First-principles data

formula	system	theory	remark	harmonic wavenumber [1/cm]
(101) surface of α-cristobalite SiO2 with 4.9 Q³ silanols/nm²	loss peak (mostly the O-H stretch of hydrogen-bonded OH bonded to Si; the lower in wavenumber of 2 such) in the infrared difference spectrum (after less before, reacting groups only, field normal to the surface, 20 cm-1 line width) of the step Hf-O-H* + TiCl4 → Hf-O-TiCl3* + HCl (earlier: HfCl4 binds at O-H and loses Cl as HCl, then H2O replaces the grafted group's Cl with OH, releasing HCl (three times)), 1.6 nm² cell	r2SCAN+rVV10	such values missed their lab check in r2SCAN+rVV10; the product may have lower forms	3331